formula; system; functional; result
[In(C2H4NO2)(OH)(H2O)3]⁺(aq); "distorted octahedral, singlet, ligand bound by 1 amine N and 1 carboxyl O; ligand, in any protonation state: glycinate"; ωB97M-V/SMD//B3LYP-D4 with no outer waters; "Wiberg bond order of the In–O(carboxyl) bond 0.37; Wiberg index of the indium–amine nitrogen bond 0.35; WBO(In–OH) 0.60; lowest In–H2O bond order (Wiberg) 0.26; largest In–water Wiberg bond order 0.27"
[In(C2H2O2S)(H2O)4]⁺(aq); "distorted octahedral, singlet, ligand bound by 1 carboxyl O and 1 thiol S; ligand, in any protonation state: thioglycolate"; ωB97M-V/SMD//B3LYP-D4 with no outer waters; "Wiberg bond order of the In–O(carboxyl) bond 0.37; Wiberg bond order from In to the ligand's thiol S 0.83; lowest In–H2O bond order (Wiberg) 0.26; largest In–water Wiberg bond order 0.28"